DFT results

According to r2SCAN+rVV10, the reaction CoCp2 → C10H9Co* + H* (by C-H scission; CoCp2 = bis(cyclopentadienyl)cobalt) at a full inhibitor layer of butanethiol (bound by BuSH → C4H9S* + ½ H2; 5.7 per nm²) on bare ruthenium(0001) (1.57 nm² supercell) (remark: not checked against measurements; a structure isn't fully relaxed; from a constrained structure, not a true saddle; the inhibitors move aside, over an unknown barrier) has a TS energy relative to separated reactants of 4.18 eV, an activation energy Ea referenced to the adsorbed state of 4.71 eV and a ΔETS, inhibited minus uninhibited surface, each at its best site of 5.79 eV.
At the r2SCAN+rVV10 level, trihydrido(trimethylamine)aluminium adsorbed on a full inhibitor layer of aniline (bound by aniline → C6H6N* + ½ H2; 4.5 per nm²) on clean TiN(100) surface (1.78 nm² supercell) (remark: its electronic state is in doubt) shows a shortest aluminum–hydrogen distance, from the molecule to an inhibitor of 3.24 Å, a precursor Al height relative to the top of the undisturbed layer (highest heavy atom) of 3.8 Å and a net charge of the adsorbed molecule by Bader charge analysis of 0.00 e.
According to optB88-vdW//r2SCAN+rVV10, (1,3-cyclohexadiene)(methylcyclopentadienyl)iridium adsorbed on NH₂/NH-terminated amorphous Si₃N₄ (4.3 NH₂/nm², 4.3 NH/nm²) (1.16 nm² supercell) (remark: not checked against measurements; one patch of a glass that a learned potential made; the slab has a lower form) has an energy of molecular adsorption, with negative values meaning bound of -1.08 eV.
According to r2SCAN+rVV10, the reaction CoCp(CO)2 → Co(C5H5)(CO)* + CO* (CoCp(CO)2 = dicarbonyl(cyclopentadienyl)cobalt) at a full inhibitor layer of aniline (bound by aniline → C6H6N* + ½ H2; 5.4 per nm²) on bare Cu(111) (1.48 nm² cell) (remark: not checked against measurements; a surface atom is drawn up, over an unknown barrier; from a constrained structure, not a true saddle) has a TS energy relative to separated reactants of 2.99 eV, an activation energy Ea referenced to the adsorbed state of 3.40 eV and a ΔETS, inhibited minus uninhibited surface, each at its best site of 4.06 eV.
According to rev-vdW-DF2//r2SCAN+rVV10, Hf(NO3)4 adsorbed on a full inhibitor layer of bis(dimethylamino)dimethylsilane (bound by SiMe2(NMe2)2 + H* → SiC4H12N* + C2H7N; 1.7 per nm²) on amorphous HfO₂ with 6.7 OH/nm² (1.19 nm² supercell) (remark: not checked against measurements; one patch of a glass that a learned potential made) has an energy of molecular adsorption, with negative values meaning bound of -0.46 eV.
At the transition-state theory on r2SCAN+rVV10 level, H2 adsorbed on amorphous Al2O3 with 7.2 OH per nm², carrying the product of Ru(chd)(CO)3 → Ru(chd)(CO)2* + CO (1.11 nm² cell, gas at 10 Pa) (remark: not checked against measurements; one patch of a glass that a learned potential made; the slab has a lower form) shows a log10(equilibrium coverage) of the molecularly adsorbed species at 250 °C, as a fraction of sites and with reactions neglected of -7.8.
According to transition-state theory on rev-vdW-DF2//r2SCAN+rVV10, MoO2Cl2 adsorbed on a full inhibitor layer of butylphosphonic acid (bound by BuPO3H2 + OH* → PC4H10O3* + H2O; 1.4 per nm²), less one molecule per cell, on model native oxide of W: a-WO₃, 4.1 OH nm⁻² (1.46 nm² supercell) (remark: not checked against measurements; one patch of a glass that a learned potential made; with estimated vibrations) has an Ea(molecular desorption, 400 °C) in the Arrhenius rate law of 0.66 eV, a log10 of the rate constant for non-dissociative desorption in s⁻¹ at 250 °C of 11.5 and a log10 of the rate constant for non-dissociative desorption in s⁻¹ at 400 °C of 12.9.
According to transition-state theory on rev-vdW-DF2//r2SCAN+rVV10, the reaction [C6H5N]H* + Ru(EtCp)2 → [C6H5N]Ru(EtCp)* + EtCpH (Ru(EtCp)2 = bis(ethylcyclopentadienyl)ruthenium) at a full inhibitor layer of aniline (bound by aniline + OH* → C6H6N* + H2O; 2.7 per nm²), less one molecule per cell, on Mo native oxide, modeled as a-MoO₃ with 4.1 OH/nm² (10 Pa gas pressure, 1.46 nm² cell) (remark: not checked against measurements; one patch of a glass that a learned potential made; other bonds change too; with estimated vibrations) has a log10 of the site-normalised net rate (s⁻¹) at 150 °C, parallel reactions not considered of -18.2, a log10 of the site-normalised net rate (s⁻¹) at 250 °C, parallel reactions not considered of -15.0 and a log10 of the site-normalised net rate (s⁻¹) at 350 °C, parallel reactions not considered of -12.8.
According to transition-state theory on r2SCAN+rVV10, TaCl5 adsorbed on a full inhibitor layer of aniline (bound by aniline → C6H6N* + ½ H2; 2.7 per nm²) on bare tungsten(110) (1.48 nm² supercell) (remark: not checked against measurements; with estimated vibrations) has an Ea(molecular desorption, 400 °C) in the Arrhenius rate law of 1.17 eV, a log10 A (s⁻¹), molecular desorption, 400 °C of 17.8, a log10 of the rate constant for non-dissociative desorption in s⁻¹ at 250 °C of 6.5, a log10 of the rate constant for non-dissociative desorption in s⁻¹ at 400 °C of 9.1 and a log10 of the rate constant for non-dissociative desorption in s⁻¹ at 550 °C of 10.6.
According to r2SCAN+rVV10, the reaction C3H9OSi* + H2 → C3H10OSi + H* at a full inhibitor layer of (dimethylamino)trimethylsilane (bound by SiMe3(NMe2) + H* → SiC3H9* + C2H7N; 2.5 per nm²) on amorphous RuO₂ film on Ru(0001) bearing 3.8 OH/nm² (model of the native oxide on Ru) (1.57 nm² supercell) (remark: an unconfirmed saddle; one patch of a glass that a learned potential made; the saddle covers only part of the step; the top comes before the co-reactant splits) has a H–O separation at the saddle point for the bond that forms of 3.13 Å, a transition-state distance of the cleaved H-H bond of 0.75 Å, a shorter of the two scissile oxygen–ruthenium bond distances at the transition state of 2.02 Å, an oxygen–ruthenium distance in the transition state for the longer of the two such bonds broken in the reaction of 2.65 Å and a lower limit on the imaginary-mode wavenumber at the TS of 33 1/cm.
At the transition-state theory on HSE06-D3(BJ)//r2SCAN+rVV10 level, the reaction [C2H3O2]* + CoCp(CO)2 → [C2H3O2]Co(C5H5)(CO)* + CO (CoCp(CO)2 = dicarbonyl(cyclopentadienyl)cobalt) at a full inhibitor layer of acetic acid (bound by AcOH + OH* → C2H3O2* + H2O; 3.4 per nm²), less one molecule per cell, on amorphous SiO₂ with 4.1 OH/nm² (10 Pa gas pressure, 1.45 nm² cell) (remark: not checked against measurements; a structure isn't fully relaxed; an unconfirmed saddle; its electronic state is in doubt; one patch of a glass that a learned potential made; the slab has a lower form; with estimated vibrations) shows a log10 of the site-normalised net rate (s⁻¹) at 150 °C, parallel reactions not considered of -12.5, a log10 of the site-normalised net rate (s⁻¹) at 250 °C, parallel reactions not considered of -10.2 and a log10 of the site-normalised net rate (s⁻¹) at 350 °C, parallel reactions not considered of -8.6.
At the r2SCAN+rVV10 level, the reaction Si-H* + GeCl4 → Si-GeCl3* + HCl on Si(110), with one H on each top Si atom (1.25 nm² cell) shows a H–Cl separation at the saddle point for the bond that forms of 1.80 Å, a Ge–Si separation at the saddle point for the bond that forms of 2.82 Å, a dTS(Si–H) of the bond cleaved in the reaction of 1.79 Å, a dTS(Ge–Cl) of the bond cleaved in the reaction of 2.61 Å and a lower limit on the imaginary-mode wavenumber at the TS of 821 1/cm.
At the transition-state theory on optB88-vdW//r2SCAN+rVV10 level, the reaction O-H* + SiMe2(NMe2)2 → O-SiMe2(NMe2)* + HNMe2 (SiMe2(NMe2)2 = bis(dimethylamino)dimethylsilane) on wurtzite CoO(0001) with 5.7 bridging OH per nm² (a model of native cobalt oxide) (10 Pa gas pressure, 1.40 nm² cell) (remark: r2SCAN+rVV10 missed its lab check on sticking probabilities; a lower path may exist; this method nearly closes the oxide's gap; with estimated vibrations) shows a log10(k_rev/s⁻¹) at 250 °C of -2.1 and a log10 of the reaction probability at 250 °C of -6.6.
At the r2SCAN+rVV10 level, HfCl4 adsorbed on a full inhibitor layer of pyridine (bound by pyridine → C5H4N* + ½ H2; 5.2 per nm²), less one molecule per cell, on clean c-TaN(100), distorted (1.54 nm² supercell) (remark: the ideal slab's distortion is peculiar to this cell) shows a shortest Cl–Ta distance between the molecule and the surface (Cl in the molecule, Ta in the surface) of 2.53 Å, a shortest hafnium–carbon distance, from the molecule to an inhibitor of 2.20 Å, a precursor Hf height relative to the top of the undisturbed layer (highest heavy atom) of -0.4 Å and a net charge of the adsorbed molecule by Bader charge analysis of -0.44 e.
At the transition-state theory on rev-vdW-DF2//r2SCAN+rVV10 level, the reaction MoCl5 → MoCl4* + Cl* at a full inhibitor layer of (dimethylamino)dimethyl(3,3,3-trifluoropropyl)silane (bound by SiMe2(C2H4CF3)(NMe2) → SiC7H15NF3* + ½ H2; 2.0 per nm²) on bare molybdenum(110) (10 Pa gas pressure, 1.54 nm² cell) (remark: not checked against measurements; from a constrained structure, not a true saddle; other bonds change too; the adsorbed precursor is ionized, so this holds only at about one per cell; the top may be a constrained point on the way into the layer; with estimated vibrations) shows a log10 of the site-normalised net rate (s⁻¹) at 250 °C, parallel reactions not considered of 2.4, a log10 of the site-normalised net rate (s⁻¹) at 400 °C, parallel reactions not considered of 3.2 and a log10 of the site-normalised net rate (s⁻¹) at 550 °C, parallel reactions not considered of 2.6.
According to optB88-vdW//r2SCAN+rVV10, the reaction MoF5* + H2 → MoHF4* + HF on Cu₂O(100) surface with 5.6 bridging OH per nm² (a model of copper's native oxide), on which O-H* + MoF₆ has given O-MoF₅* + HF, carrying that product (1.43 nm² supercell) (remark: not checked against measurements; the precursor's own reaction is doubtful) has a reaction energy from the separated reactants to the adsorbed products of 1.07 eV.